compound	symmetry	functional	remark	calculated Eg [eV]
Ho2SeS2	Immm	HSE06	4f levels left out	2.72